DFT results

[r2SCAN] AgSnF6 in P-1: first moment of the normalized silver partial phonon density of states = 147 1/cm, first moment of the normalized tin partial phonon density of states = 212 1/cm, first moment of the normalized fluorine partial phonon density of states = 289 1/cm